Computed values

## monoclinic AsCa₂MnO₆ (space group P2₁/m)
r2SCAN+U shifted to the HSE06 gap results
static refractive index n(0): 2.05
ε_∞: 4.22
refractive index n (λ = 589 nm): 2.12
long-wavelength birefringence: 0.109
birefringence Δn at 589 nm: 0.129
Abbe coefficient: 20

## monoclinic Ag₅Ba₂DyS₆ (space group C2/m)
r2SCAN shifted to the HSE06 gap results
static refractive index n(0): 2.50
ε_∞: 6.25
refractive index n (λ = 589 nm): 2.69
long-wavelength birefringence: 0.094
birefringence Δn at 589 nm: 0.102
photon energy at which the direct absorption coefficient reaches 1 μm⁻¹: 2.49 eV

## Sr2EuAsCl3 (space group P4/mmm)
r2SCAN+rVV10 shifted to the HSE06 gap results
static refractive index n(0): 2.05
ε_∞: 4.21
refractive index n (λ = 589 nm): 2.31
long-wavelength birefringence: 0.103
birefringence Δn at 589 nm: 0.219
photon energy at which the direct absorption coefficient reaches 1 μm⁻¹: 1.87 eV

## rhombohedral Bi₃K₃S₈Zr (space group R3̄m)
r2SCAN+rVV10 shifted to the HSE06 gap results
static refractive index n(0): 2.66
ε_∞: 7.06
refractive index n (λ = 589 nm): 2.98
long-wavelength birefringence: 0.380
birefringence Δn at 589 nm: 0.616
photon energy at which the direct absorption coefficient reaches 1 μm⁻¹: 2.83 eV

## monoclinic Cl₆InMn (space group C2)
r2SCAN+U+rVV10 shifted to the HSE06 gap results
static refractive index n(0): 1.99
ε_∞: 3.96
refractive index n (λ = 589 nm): 2.07
long-wavelength birefringence: 0.153
birefringence Δn at 589 nm: 0.315
photon energy at which the direct absorption coefficient reaches 1 μm⁻¹: 1.63 eV

## tetragonal BiCa₄OSb (space group I4mm)
r2SCAN+rVV10 shifted to the HSE06 gap results
static refractive index n(0): 2.83
ε_∞: 8.02
refractive index n (λ = 589 nm): 3.38
long-wavelength birefringence: 0.092
birefringence Δn at 589 nm: 0.205
photon energy at which the direct absorption coefficient reaches 1 μm⁻¹: 1.80 eV

## Cd2P2O7·2H2O (space group P-1)
r2SCAN shifted to the HSE06 gap results
static refractive index n(0): 1.65
ε_∞: 2.71
refractive index n (λ = 589 nm): 1.66
long-wavelength birefringence: 0.013
birefringence Δn at 589 nm: 0.013
Abbe coefficient: 67

## monoclinic Cl₆Hg₃Te₂U (space group P2₁/c)
r2SCAN+rVV10 shifted to the HSE06 gap results
static refractive index n(0): 2.08
ε_∞: 4.32
refractive index n (λ = 589 nm): 2.14
long-wavelength birefringence: 0.086
birefringence Δn at 589 nm: 0.099
Abbe coefficient: 23

## tetragonal ClFFe (space group P4₂/mmc)
r2SCAN+U shifted to the HSE06 gap results
static refractive index n(0): 1.76
ε_∞: 3.11
refractive index n (λ = 589 nm): 1.79
long-wavelength birefringence: 0.024
birefringence Δn at 589 nm: 0.025
Abbe coefficient: 39

## TlCaYCl6 (space group P-31c)
r2SCAN shifted to the HSE06 gap + spin-orbit coupling results
static refractive index n(0): 1.75
ε_∞: 3.06
refractive index n (λ = 589 nm): 1.78
long-wavelength birefringence: 0.011
birefringence Δn at 589 nm: 0.010
Abbe coefficient: 31

## triclinic C₂₂H₁₆N₂O (space group P1)
r2SCAN+rVV10 shifted to the HSE06 gap results
static refractive index n(0): 1.85
ε_∞: 3.42
refractive index n (λ = 589 nm): 1.91
long-wavelength birefringence: 0.095
birefringence Δn at 589 nm: 0.112
Abbe coefficient: 17

## trigonal CaF₆Ge (space group P312)
r2SCAN shifted to the HSE06 gap results
static refractive index n(0): 1.41
ε_∞: 1.99
refractive index n (λ = 589 nm): 1.42
long-wavelength birefringence: 0.007
birefringence Δn at 589 nm: 0.007
Abbe coefficient: 110

## tetragonal Na₂NiO₂Rb (space group I4/mmm)
r2SCAN shifted to the HSE06 gap results
static refractive index n(0): 1.79
ε_∞: 3.21
refractive index n (λ = 589 nm): 1.84
long-wavelength birefringence: 0.060
birefringence Δn at 589 nm: 0.073
Abbe coefficient: 18

## cubic F₆MoSc (space group Fm3̄m)
r2SCAN+U shifted to the HSE06 gap results
static refractive index n(0): 1.52
ε_∞: 2.30
refractive index n (λ = 589 nm): 1.54
Abbe coefficient: 32
photon energy at which the direct absorption coefficient reaches 1 μm⁻¹: 4.46 eV
computed optical absorption onset relative to E_g: 0.45 eV

## CrAsTe (space group Pca21)
r2SCAN shifted to the HSE06 gap results
static refractive index n(0): 3.95
ε_∞: 15.6
refractive index n (λ = 589 nm): 5.03
long-wavelength birefringence: 0.051
birefringence Δn at 589 nm: 0.142
photon energy at which the direct absorption coefficient reaches 1 μm⁻¹: 1.48 eV

## orthorhombic Cr₂Mg₃O₈ (space group C222₁)
r2SCAN+U shifted to the HSE06 gap results
static refractive index n(0): 2.23
ε_∞: 4.98
refractive index n (λ = 589 nm): 3.51
long-wavelength birefringence: 0.032
birefringence Δn at 589 nm: 0.734
photon energy at which the direct absorption coefficient reaches 1 μm⁻¹: 2.13 eV

## triclinic C₁₄H₁₁F₆N₂OP (space group P1̄)
r2SCAN+rVV10 shifted to the HSE06 gap results
static refractive index n(0): 1.81
ε_∞: 3.27
refractive index n (λ = 589 nm): 1.95
long-wavelength birefringence: 0.618
birefringence Δn at 589 nm: 0.877
photon energy at which the direct absorption coefficient reaches 1 μm⁻¹: 2.91 eV

## monoclinic CdP₂O₆ (cadmium metaphosphate) (space group C2/c)
r2SCAN shifted to the HSE06 gap results
static refractive index n(0): 1.60
ε_∞: 2.55
refractive index n (λ = 589 nm): 1.61
long-wavelength birefringence: 0.021
birefringence Δn at 589 nm: 0.022
Abbe coefficient: 75

## rhombohedral As₅InSn₄ (space group R3m)
r2SCAN+rVV10 shifted to the HSE06 gap results
static refractive index n(0): 3.42
ε_∞: 11.7
refractive index n (λ = 589 nm): 3.73
long-wavelength birefringence: 0.144
birefringence Δn at 589 nm: 0.415
photon energy at which the direct absorption coefficient reaches 1 μm⁻¹: 1.08 eV

## monoclinic Al₂Ba₂CuF₁₄Mn (space group C2/c)
r2SCAN+U shifted to the HSE06 gap results
static refractive index n(0): 1.48
ε_∞: 2.18
refractive index n (λ = 589 nm): 1.49
long-wavelength birefringence: 0.028
birefringence Δn at 589 nm: 0.033
Abbe coefficient: 89

## monoclinic B₃CdKO₆ (space group C2/c)
r2SCAN shifted to the HSE06 gap results
static refractive index n(0): 1.59
ε_∞: 2.53
refractive index n (λ = 589 nm): 1.60
long-wavelength birefringence: 0.090
birefringence Δn at 589 nm: 0.093
Abbe coefficient: 62

## ZnIn2Cl8 (space group C2/m)
r2SCAN+rVV10 shifted to the HSE06 gap results
static refractive index n(0): 1.84
ε_∞: 3.38
refractive index n (λ = 589 nm): 1.87
long-wavelength birefringence: 0.045
birefringence Δn at 589 nm: 0.050
Abbe coefficient: 36

## monoclinic Cs₃Nd₂PrTe₆ (space group C2/m)
r2SCAN+rVV10 shifted to the HSE06 gap results
static refractive index n(0): 2.48
ε_∞: 6.13
refractive index n (λ = 589 nm): 2.81
long-wavelength birefringence: 0.133
birefringence Δn at 589 nm: 0.263
photon energy at which the direct absorption coefficient reaches 1 μm⁻¹: 2.58 eV

## C2H12F6N6Zr (space group P-1)
r2SCAN+rVV10 shifted to the HSE06 gap results
static refractive index n(0): 1.54
ε_∞: 2.38
refractive index n (λ = 589 nm): 1.56
long-wavelength birefringence: 0.137
birefringence Δn at 589 nm: 0.144
Abbe coefficient: 59